Computed values

crystal, symmetry, case, theory, remark, result, experiment
rhombohedral ScInGa2O6, R3, -, r²SCAN, -, lattice constant a 5.224 Å; lattice constant c 13.81 Å; density 6.032 g/cm³; mean distance to the nearest neighbour 1.973 Å; shortest distance from In to its first shell of neighbours 2.114 Å; longest distance from In to its first shell of neighbours 2.252 Å, -
hexagonal NbMo2CN2, P-6m2, (11-20) in-plane biaxial strain of +1%, PBEsol, -, lattice constant a 2.913 Å; lattice constant c 8.531 Å; density 8.672 g/cm³; mean distance to the nearest neighbour 2.187 Å; shortest distance from Mo to its first shell of neighbours 2.180 Å; longest distance from Mo to its first shell of neighbours 2.193 Å, -
hexagonal Sc2ZnSnO6, P-6m2, at 8 GPa, PBEsol, -, lattice constant a 3.443 Å; lattice constant c 11.16 Å; density 5.362 g/cm³; mean distance to the nearest neighbour 1.982 Å; shortest distance from Sc to its first shell of neighbours 2.041 Å; longest distance from Sc to its first shell of neighbours 2.041 Å, -
monoclinic SnGeO3, C2/m, (001) in-plane biaxial strain of +0.75%, r²SCAN+D3(BJ), -, lattice constant a 14.13 Å; lattice constant b 2.995 Å; lattice constant c 7.521 Å; density 5.800 g/cm³; mean distance to the nearest neighbour 1.927 Å; shortest distance from Sn to its first shell of neighbours 2.100 Å, -
trigonal ordered In0.5Al0.5P0.5As0.5, P3m1, (0001) in-plane biaxial strain of -0.5%, PBEsol, -, lattice constant a 4.058 Å; lattice constant c 6.712 Å; density 4.296 g/cm³; mean distance to the nearest neighbour 2.431 Å; shortest distance from In to its first shell of neighbours 2.517 Å; longest distance from In to its first shell of neighbours 2.631 Å, -
monoclinic ordered GeS0.5Se0.25Te0.25, Pm, (001) in-plane biaxial strain of +1%, rev-vdW-DF2, -, lattice constant a 4.513 Å; lattice constant b 3.904 Å; lattice constant c 10.83 Å; density 4.883 g/cm³; mean distance to the nearest neighbour 2.533 Å; shortest distance from Ge to its first shell of neighbours 2.433 Å, -
monoclinic ordered W0.5Mo0.5S0.75Se1.25, Pm, (001) in-plane biaxial strain of -1.2%, PBE+D3(BJ), -, lattice constant a 5.522 Å; lattice constant b 3.192 Å; lattice constant c 12.62 Å; density 7.840 g/cm³; mean distance to the nearest neighbour 2.448 Å; shortest distance from W to its first shell of neighbours 2.392 Å, -
Mg3Al2N4, C2/c, -, PBEsol, -, lattice constant a 9.860 Å; lattice constant b 7.264 Å; lattice constant c 5.430 Å; density 3.124 g/cm³; mean distance to the nearest neighbour 1.976 Å; β of the conventional cell 90.23 °, Mg3Al2N4 (hexagonal): density = 3.05 g/cm³
orthorhombic YSc2In2N5, Immm, (100) in-plane biaxial strain of -1%, PBEsol, -, lattice constant a 3.306 Å; lattice constant b 4.627 Å; lattice constant c 15.99 Å; density 6.498 g/cm³; mean distance to the nearest neighbour 2.270 Å; shortest distance from N to its first shell of neighbours 2.236 Å, -
cubic MnS2, Pa-3, -, PBEsol, -, lattice constant a 5.437 Å; density 4.919 g/cm³; mean distance to the nearest neighbour 2.255 Å, "MnS2 (cubic, Pa-3): density = 3.463 g/cm³"
In2GaN2As, P3m1, +1% uniaxial strain along [0001], PBE, -, lattice constant a 3.694 Å; lattice constant c 18.72 Å; density 6.037 g/cm³; mean distance to the nearest neighbour 2.207 Å; shortest distance from Ga to its first shell of neighbours 1.958 Å; longest distance from Ga to its first shell of neighbours 2.199 Å, -
orthorhombic ordered In0.75Ga0.25Te0.875S0.125, Amm2, at 2 GPa, r²SCAN, -, lattice constant a 6.824 Å; lattice constant b 11.68 Å; lattice constant c 11.69 Å; density 6.251 g/cm³; mean distance to the nearest neighbour 2.813 Å; shortest distance from In to its first shell of neighbours 2.493 Å, -
BaSrTi2O6, Amm2, -, PBEsol, -, lattice constant a 7.862 Å; lattice constant b 5.589 Å; lattice constant c 5.599 Å; density 5.625 g/cm³; mean distance to the nearest neighbour 2.074 Å, -
trigonal Mg5NdCr4, P-3m1, -, PBE, -, lattice constant a 4.834 Å; lattice constant c 11.35 Å, -
tetragonal MnFeCo, I4mm, -, PBE, doubtful, lattice constant a 2.464 Å; lattice constant c 10.67 Å; density 8.698 g/cm³; mean distance to the nearest neighbour 2.462 Å; shortest distance from Fe to its first shell of neighbours 2.464 Å; longest distance from Fe to its first shell of neighbours 2.506 Å, -
trigonal ordered WSe1.5Te0.5, P3m1, +1.2% [1-100] uniaxial strain, rev-vdW-DF2, -, lattice constant a 3.388 Å; lattice constant c 13.31 Å; density 9.253 g/cm³; mean distance to the nearest neighbour 2.582 Å; shortest distance from W to its first shell of neighbours 2.549 Å; longest distance from W to its first shell of neighbours 2.727 Å, -
rhombohedral Zr3N2, R-3c, -, r²SCAN, -, lattice constant a 5.649 Å; lattice constant c 15.72 Å; density 6.921 g/cm³; mean distance to the nearest neighbour 2.268 Å; shortest distance from Zr to its first shell of neighbours 2.268 Å; longest distance from Zr to its first shell of neighbours 2.304 Å, -
Ta2NbWCo12, I4/mmm, -, PBEsol, -, lattice constant a 7.170 Å; lattice constant c 7.166 Å; density 12.13 g/cm³; mean distance to the nearest neighbour 2.517 Å; shortest distance from Ta to its first shell of neighbours 2.535 Å; longest distance from Ta to its first shell of neighbours 2.555 Å, -
triclinic ordered AgCd0.5Hg0.5AsS3, P1, -, r²SCAN, -, lattice constant a 6.594 Å; lattice constant b 6.595 Å; lattice constant c 7.802 Å; density 5.325 g/cm³; mean distance to the nearest neighbour 2.349 Å, -
HgZn2SeTe2, Imm2, -, PBEsol, -, lattice constant a 4.286 Å; lattice constant b 4.314 Å; lattice constant c 18.27 Å; density 6.542 g/cm³; mean distance to the nearest neighbour 2.588 Å, -
tetragonal ordered Al0.75Ga0.25Te, I422, at 6 GPa, PBEsol, -, lattice constant a 7.556 Å; lattice constant c 6.408 Å; density 6.002 g/cm³; mean distance to the nearest neighbour 2.754 Å; shortest distance from Al to its first shell of neighbours 2.614 Å; longest distance from Al to its first shell of neighbours 3.204 Å, -
hexagonal EuNd2Mn11B4, P6/mmm, -, PBE+U, -, lattice constant a 5.320 Å; lattice constant c 10.02 Å, -
orthorhombic SrZrO3, Pnma, (001) in-plane biaxial strain of +2.25%, PBEsol, -, lattice constant a 5.947 Å; lattice constant b 8.346 Å; lattice constant c 5.652 Å; density 5.371 g/cm³; mean distance to the nearest neighbour 2.186 Å; shortest distance from O to its first shell of neighbours 2.096 Å, "SrZrO3 (perovskite, Pnma): a = 4.101 Å (on the paper's own axes); unstrained SrZrO3 (Pnma): density = 5.48 g/cm³"
cubic MnSe, F-43m, spin polarisation off, LDA, -, lattice constant a 5.174 Å; density 6.421 g/cm³; mean distance to the nearest neighbour 2.241 Å, "MnSe (α, NaCl type, Fm-3m): density = 5.47 g/cm³ (X-ray lattice constant); MnSe (β, zinc blende, F-43m): a = 5.88 Å"